DFT results

Tl$_2$KRbCl$_4$ in P2/m, neutral chlorine interstitial ($\mathrm{Cl_{i}}$), 32-atom simulation cell | GGA-PBEsol | net spin moment of the cell 1 μB | largest spin moment on one atom 0.164 μB
Mo$_5$Ta$_3$ in P4/mmm | r²SCAN | lattice constant a 6.404 Å | lattice constant c 3.197 Å
SnZrS$_2$Te$_2$ in Pm, 2D sheet, 5L | rVV10 | density of states within about 0.2 eV of the Fermi level 0.298 states/eV per atom
Ni$_4$Pt$_4$Fe in I4/mmm, (100) slab, slab thickness = 7.8 Å | HSE | computed band gap 0.0 eV
WCs$_2$Br$_6$ in Fm$\bar{3}$m, (111) slab, slab thickness = 18.3 Å | r2SCAN+D3(BJ)-ATM | work function 4.1 eV
NiCoZr$_4$ in I422, (100) slab, slab thickness = 9.5 Å | EAM (force field) | surface energy 2.1 J/m2
InSb$_2$O$_4$Br in P4/mmm, neutral hydrogen interstitial defect ($\mathrm{H_{i}}$), 32-atom supercell, elemental reference states | r²SCAN | formation energy 2.0 eV
SnGaMg$_5$ in P4/mmm, substitutional mercury on the gallium site ($\mathrm{Hg_{Ga}}$), substituted fraction x = 1/8 | HSE (remark: doubtful) | density of states within about 0.4 eV of the Fermi level 0.233 states/eV per atom
HgMg$_2$Se$_3$ in Cc | r²SCAN (remark: doubtful) | hole mass (harmonic mean over directions) 0.505 m_e
Zr$_2$HfS$_2$Se$_4$ in Cm | r²SCAN | computed band gap 0.8 eV
HfZnO$_3$ in R$\bar{3}$ | SevenNet-0 (machine-learned potential) | volume 12 Å³/atom
Nb$_2$TaV$_2$C$_5$ in C2/m, (100) slab, slab thickness = 13.3 Å | HSE (remark: doubtful: it includes the strain energy of another functional's geometry) | surface energy 3.1 J/m2
Ni$_2$WTi$_3$ in P4/mmm, (110) slab, slab thickness = 8.7 Å | SOGGA | work function 4.3 eV
PdP$_2$S$_6$ in C2 | rVV10 | bulk modulus 29 GPa
Pb$_2$IrLiO$_6$ in R3, neutral lithium interstitial ($\mathrm{Li_{i}}$), 30-atom simulation cell | HSE | density of states within about 0.4 eV of the Fermi level 0.268 states/eV per atom
Pb$_4$SSe$_2$Te in P4/mmm, (110) slab, slab thickness = 15.4 Å | HISS+SOC | ionization energy 4.7 eV